{"compound": "Mg4Au5Cu", "space_group": "P4/mmm", "system": "point defect Li(Mg) (8-fold site), site fraction 1/16", "method": "r²SCAN", "electronic DOS in a window of about ±0.4 eV centered on the Fermi energy [states/eV per atom]": 0.257}
{"compound": "Ni3CuAl6", "space_group": "P3m1", "system": "Au substituting for Cu, 1 in 4", "method": "r²SCAN+SOC", "electronic DOS in a window of about ±0.4 eV centered on the Fermi energy [states/eV per atom]": 0.215}
{"compound": "SnCoGe", "space_group": "F-43m", "system": "point defect Pb(Ge), site fraction 1/8", "method": "LDA", "electronic DOS in a window of about ±0.4 eV centered on the Fermi energy [states/eV per atom]": 0.611}
{"compound": "Ni3Cu2Al", "space_group": "P-3", "system": "neutral point defect H(i), calculated in a cell of 36 atoms", "method": "r²SCAN", "electronic DOS in a window of about ±0.4 eV centered on the Fermi energy [states/eV per atom]": 0.732}
{"compound": "Fe6Co2PdNi3", "space_group": "P2/m", "system": "point defect Ru(Co), site fraction 1/4", "method": "HSE06", "electronic DOS in a window of about ±0.4 eV centered on the Fermi energy [states/eV per atom]": 0.418, "spin polarization near the Fermi level [%]": -44.53, "M_tot per cell [μ_B]": 47.79, "maximum local spin moment [μ_B]": 3.308}
{"compound": "Hf2Se3", "space_group": "Cc", "system": "point defect S(Se) (site 3 of 6), site fraction 1/24", "method": "PBEsol", "electronic DOS in a window of about ±0.4 eV centered on the Fermi energy [states/eV per atom]": 0.413}
{"compound": "Y2Fe3Al", "space_group": "R-3m", "method": "HSE06", "electronic DOS in a window of about ±0.4 eV centered on the Fermi energy [states/eV per atom]": 0.604, "spin polarization near the Fermi level [%]": -20.46, "maximum local spin moment [μ_B]": 2.752}
{"compound": "Sc3InBi2O4", "space_group": "Amm2", "method": "r²SCAN", "electronic DOS in a window of about ±0.4 eV centered on the Fermi energy [states/eV per atom]": 0.135}
{"compound": "VPt2Se6", "space_group": "P-31m", "system": "point defect In(Pt), doped with 25% indium", "method": "rVV10", "electronic DOS in a window of about ±0.4 eV centered on the Fermi energy [states/eV per atom]": 0.562, "spin polarization near the Fermi level [%]": 46.29, "M_tot per cell [μ_B]": 2.214, "maximum local spin moment [μ_B]": 1.408}
{"compound": "Sr2PdNi3As4", "space_group": "P-4m2", "system": "neutral point defect As(i), calculated in a cell of 30 atoms", "method": "PBEsol", "electronic DOS in a window of about ±0.4 eV centered on the Fermi energy [states/eV per atom]": 0.452}
{"compound": "ZrPt6Ag", "space_group": "P4/mmm", "system": "point defect Zn(Pt) (next to 4 Ag and 8 Pt), doped with 8.33% zinc", "method": "HISS", "electronic DOS in a window of about ±0.4 eV centered on the Fermi energy [states/eV per atom]": 0.459}
{"compound": "Ca5Bi3", "space_group": "P63/mcm", "system": "Ge substituting for Bi, 1 in 12", "method": "HSE06", "electronic DOS in a window of about ±0.4 eV centered on the Fermi energy [states/eV per atom]": 0.211}
{"compound": "NiAu2Sb6", "space_group": "P-31m", "system": "neutral point defect Sb(i), calculated in a cell of 27 atoms", "method": "PBEsol", "electronic DOS in a window of about ±0.4 eV centered on the Fermi energy [states/eV per atom]": 0.501}
{"compound": "Nb7Pt", "space_group": "R-3m", "system": "point defect Au(Pt), site fraction 1/4", "method": "HISS", "electronic DOS in a window of about ±0.4 eV centered on the Fermi energy [states/eV per atom]": 0.577}
{"compound": "MoCu2Al6", "space_group": "P-3m1", "system": "point defect W(Mo), site fraction 1/4", "method": "r²SCAN-L", "electronic DOS in a window of about ±0.4 eV centered on the Fermi energy [states/eV per atom]": 0.411}
{"compound": "Ba2Mg4Sn3Sb", "space_group": "P-4m2", "system": "neutral point defect V(Sb), calculated in a cell of 40 atoms", "method": "r²SCAN", "electronic DOS in a window of about ±0.4 eV centered on the Fermi energy [states/eV per atom]": 0.212}
{"compound": "Au2AgTe4", "space_group": "C2/c", "system": "neutral point defect V(Ag), calculated in a cell of 28 atoms", "method": "r²SCAN", "electronic DOS in a window of about ±0.4 eV centered on the Fermi energy [states/eV per atom]": 0.441}
{"compound": "Sc4CNSe2", "space_group": "P2/m", "method": "HSE06", "electronic DOS in a window of about ±0.4 eV centered on the Fermi energy [states/eV per atom]": 0.235}
{"compound": "Mg2LaSi2", "space_group": "P4/mmm", "method": "PBEsol", "electronic DOS in a window of about ±0.4 eV centered on the Fermi energy [states/eV per atom]": 0.344}
{"compound": "Au6AgSn5", "space_group": "Pm", "method": "TPSS", "electronic DOS in a window of about ±0.4 eV centered on the Fermi energy [states/eV per atom]": 0.372}
{"compound": "Ba2Ir3O9", "space_group": "I23", "system": "point defect Y(Ba), site fraction 1/4", "method": "r²SCAN", "electronic DOS in a window of about ±0.4 eV centered on the Fermi energy [states/eV per atom]": 0.603}
{"compound": "Ru2CoAgAl4", "space_group": "R-3m", "method": "r²SCAN-L", "electronic DOS in a window of about ±0.4 eV centered on the Fermi energy [states/eV per atom]": 0.418}
{"compound": "ScCu5", "space_group": "P6/mmm", "method": "HSE06", "electronic DOS in a window of about ±0.4 eV centered on the Fermi energy [states/eV per atom]": 0.420, "Hill shear modulus [GPa]": 45.81, "isotropic Young's modulus in the Voigt–Reuss–Hill (VRH) scheme [GPa]": 120.7, "elastic modulus C11 [GPa]": 175.3, "elastic modulus C12 [GPa]": 76.59, "elastic modulus C13 [GPa]": 71.95}
{"compound": "Ba11CaSi24", "space_group": "R-3m", "method": "r²SCAN+SOC", "electronic DOS in a window of about ±0.4 eV centered on the Fermi energy [states/eV per atom]": 0.522}